Calculated properties

cubic cesium tin(IV) chloride (Cs₂SnCl₆) in Fm3̄m, (111) surface, 11.5 Å slab by revPBE (remark: doubtful: it includes the strain energy of another functional's geometry) -> surface formation energy -0.06 J/m2
In4SbAs3 in P-43m by PET-OMAD-S (machine-learned potential) -> maximum zone-centre vibrational frequency of the computational cell 203.7 cm-1, ΔH_mix relative to InSb (F4̄3m) and InAs (F4̄3m) 14.29 meV/atom
Se1 Te2 Y2, freestanding sheet by r²SCAN+D3(BJ)-ATM -> VBM depth below vacuum 6.04 eV
trigonal Cd1 Mg1 S1 Se1 in P3m1 by HSE06@PBE -> calculated VBM–CBM gap 2.35 eV
GeSiO4 in C2221, (110) surface, 5.0 Å film by HSE06@PBE -> electron affinity 3.57 eV
SnSi3C2Ge2 in P3m1, (11-20) surface, 7.3 Å film by PBE -> VBM depth below vacuum 4.33 eV
monoclinic Al2 Ga2 In1 N6 Sc1 in Cm by r²SCAN -> mean bond length at the Ga site for 4-fold coordination 1.981 Å, mean bond length at the In site for 4-fold coordination 2.112 Å
ζ-Fe2N-type tungsten semicarbide, neutral interstitial tungsten, in the tungsten-rich limit, using a cell of 24 atoms by PBEsol -> ΔEf 7.81 eV